Task: estimate the r2SCAN result for ordered CaPt2Ge0.5Si1.5 in P-4m2, No. 115.
Answer: hyperbolic spectral bandwidth Δ(ħω) 0.17 eV and avg. Im ε_inter for λ from 800 to 2500 nm 42

Q: What does r2SCAN give for Ca5 Ga1 in P4/mmm, No. 123?
A: The hyperbolic spectral bandwidth Δ(ħω) is 0.00 eV and the avg. Im ε_inter for λ from 800 to 2500 nm is 26.